Simulation summary

Zr2Co2Zn3 (C2/m, no. 12) by r2SCAN meta-GGA => average net Bader charge per Zr atom 1.45 e, average net Bader charge per Co atom -0.98 e, average net Bader charge per Zn atom -0.32 e
PuBrCl3 (Cmcm, no. 63) by r2SCAN+rVV10 => average net Bader charge per Pu atom 2.19 e, average net Bader charge per Br atom -0.45 e, average net Bader charge per Cl atom -0.58 e
Pt3Cu2 (R-3m) by r2SCAN meta-GGA => average net Bader charge per Pt atom -0.24 e, average net Bader charge per Cu atom 0.35 e
HfNiRhGa (F-43m, no. 216) by r2SCAN meta-GGA => average net Bader charge per Hf atom 1.66 e, average net Bader charge per Ni atom -0.53 e, average net Bader charge per Rh atom -1.27 e, average net Bader charge per Ga atom 0.14 e
Pu3Si2 (P21/c, no. 14) by r2SCAN meta-GGA => average net Bader charge per Pu atom 0.86 e, average net Bader charge per Si atom -1.29 e
CaLaY4 (C2/m, no. 12) by r2SCAN meta-GGA => average net Bader charge per Ca atom 1.01 e, average net Bader charge per La atom -0.29 e
V5WRh2 (Amm2, no. 38) by r2SCAN meta-GGA => average net Bader charge per V atom 0.74 e, average net Bader charge per W atom -0.86 e, average net Bader charge per Rh atom -1.41 e
K3ErSi2O7 (P63/mcm, no. 193) by r2SCAN meta-GGA => average net Bader charge per K atom 0.85 e, average net Bader charge per Er atom 2.26 e, average net Bader charge per Si atom 3.31 e, average net Bader charge per O atom -1.63 e
Sc5Co2As (I4/mcm, no. 140) by r2SCAN meta-GGA => average net Bader charge per Sc atom 1.30 e, average net Bader charge per Co atom -2.12 e, average net Bader charge per As atom -2.27 e
Ta2Ru2SbAs (Pm, no. 6) by r2SCAN meta-GGA => average net Bader charge per Ta atom 1.38 e, average net Bader charge per Ru atom -1.05 e, average net Bader charge per Sb atom -0.13 e, average net Bader charge per As atom -0.54 e
Pd2CuAg3 (P-1, no. 2) by r2SCAN meta-GGA => average net Bader charge per Pd atom -0.20 e, average net Bader charge per Cu atom 0.22 e, average net Bader charge per Ag atom 0.06 e
SrCa2Ni (Cmcm, no. 63) by r2SCAN+rVV10 => average net Bader charge per Sr atom 0.98 e, average net Bader charge per Ca atom 0.80 e, average net Bader charge per Ni atom -2.58 e
Ca3Ni3Zn (Cmcm, no. 63) by r2SCAN meta-GGA => average net Bader charge per Ca atom 1.26 e, average net Bader charge per Ni atom -1.11 e, average net Bader charge per Zn atom -0.45 e
3R graphite (C) by r2SCAN+rVV10 => average net Bader charge per C atom 0.00 e
Sr3AlSi3 (C2/m, no. 12) by r2SCAN meta-GGA => average net Bader charge per Sr atom 1.30 e, average net Bader charge per Al atom 1.27 e, average net Bader charge per Si atom -1.72 e
AlGeI (Cmcm, no. 63) by r2SCAN+rVV10 => average net Bader charge per Al atom 1.88 e, average net Bader charge per Ge atom -1.11 e, average net Bader charge per I atom -0.77 e